First-principles data

With SCAN, we obtain for monoclinic Nb4TiN5 (space group #12) (P = 12 GPa) a density of states within about 0.2 eV of the Fermi level of 0.399 states/eV per atom.
Calculations on tetragonal IrTi (space group #123) (sheared by +5.4% between the [001] and [100] axes) with LDA yield a density of states within about 0.2 eV of the Fermi level of 0.956 states/eV per atom, a mean Fermi velocity of 4.491 10⁵ m/s, an energy relative to the unstrained cell of 10.13 meV/atom and a shear stress of 4.470 GPa.
With r2SCAN, we obtain for Ti5Cu3Ru2 (space group P3m1) a density of states within about 0.2 eV of the Fermi level of 0.979 states/eV per atom.
With AM05, we obtain for Cd6Cu (space group R-3) (on the lattice of Ag6Cu) a density of states within about 0.2 eV of the Fermi level of 0.296 states/eV per atom.
Calculations on tetragonal Cu3W (space group #123) with PBEsol yield a density of states within about 0.2 eV of the Fermi level of 0.535 states/eV per atom and a mean Fermi velocity of 5.129 10⁵ m/s.
Calculations on hexagonal NbGaCN (space group #187) with TPSS yield a density of states within about 0.2 eV of the Fermi level of 0.555 states/eV per atom.
With LDA, we obtain for tetragonal Al2CuCo (space group #139) a density of states within about 0.2 eV of the Fermi level of 0.484 states/eV per atom.
Calculations on Ag4Bi (space group C2/m) (on the lattice of Ag4Sn) with PBEsol yield a density of states within about 0.2 eV of the Fermi level of 0.258 states/eV per atom, a shear modulus (Hill average) of 28.73 GPa, a Young's modulus (Hill average) of 80.45 GPa, a Poisson's ratio (Hill average) of 0.400, a longitudinal speed of sound in a polycrystal of 3.805 km/s and a transverse speed of sound in a polycrystal of 1.551 km/s.
Calculations on rhombohedral Au6Si (space group #148) with r2SCAN yield a density of states within about 0.2 eV of the Fermi level of 0.267 states/eV per atom.
With HSEsol, we obtain for Ir5Ni3 (space group I-4m2) a density of states within about 0.2 eV of the Fermi level of 1.113 states/eV per atom.
With r²SCAN+rVV10, we obtain for tetragonal MnTiSb (space group #129) a density of states within about 0.2 eV of the Fermi level of 0.459 states/eV per atom.
With HSE12, we obtain for orthorhombic Cr3C2 (space group #63) (uniaxial strain ∥ [010]: +2.4%, transverse dimensions constant) a density of states within about 0.2 eV of the Fermi level of 0.339 states/eV per atom, an energy relative to the unstrained cell of 8.757 meV/atom and a uniaxial stress, positive in tension of 13.41 GPa.